bismuth antimonide (space group R3m), (112̄0) face, 4.5 Å film by LAK -> calculated E_g 0.15 eV
AgCu3O2 (space group R-3m), (0001) surface, 9.2 Å film by DFT-HSE06 -> calculated E_g 2.10 eV
Co1 Fe2 Ni1 (space group Pmma) by DFT-r2SCAN -> calculated E_g 0.00 eV
Al1 B1 N2 (space group Cm), (0 1 0) face, 4.0 Å film by HSE06@PBE -> calculated E_g 2.46 eV
Cs1 Li1 S1 (space group P6₃/mmc), (112̄0) face, 6.4 Å film by HSE06@PBE -> calculated E_g 2.76 eV
indium disilicate (space group C2/m), (1 1 0) face, 15.6 Å film by HSE06@PBE -> calculated E_g 4.13 eV
HfZrC2 (space group R-3m), (10-10) surface, 3.8 Å film by DFT-PBE -> calculated E_g 0.40 eV
gamma-lithium aluminate, (0 0 1) face, 9.4 Å film by rSCAN -> calculated E_g 4.49 eV
scandium oxide (space group R3̄c) by DFT-HSE06 -> calculated E_g 6.07 eV [observed: Sc2O3 (Ia-3): band gap 6.0 eV (approximate)]
aluminum tantalate (space group C2/m) by DFT (LDA) -> calculated E_g 3.95 eV
Ge1 Si6 Sn5 (space group P31m) by DFT-PBE (remark: doubtful: the gap is so narrow that the bands may be crossed or inverted) -> calculated E_g 0.13 eV
silicon (space group C2/m), (0 0 1) face, 7.9 Å film, hydrogen-capped by DFT-PBEsol -> calculated E_g 0.96 eV [observed: bulk Si (phase not stated): band gap 1.17 eV (near 0 K)]
ordered Al₀.₅In₀.₂₅Ga₀.₂₅Te₀.₂₅Se₀.₇₅ (space group Cm) by PBE+D3(BJ) -> calculated E_g 1.01 eV
2H-PbI2 (space group P-3m1) by HSE06@PBE -> calculated E_g 2.79 eV [observed: band gap 2.32 eV (hexagonal, 298 K)]
ordered In₀.₂₅Al₀.₅Ga₀.₂₅As₀.₇₅Sb₀.₂₅ (space group Cm), (0 1 0) face, 4.2 Å film by DFT (LDA) -> calculated E_g 1.66 eV
rock-salt BaS (space group Fm-3m) by GLLB-SC -> calculated E_g 4.56 eV [observed: band gap 3.81 eV (NaCl type, single crystal, 2 K, indirect, X conduction band to Γ valence band)]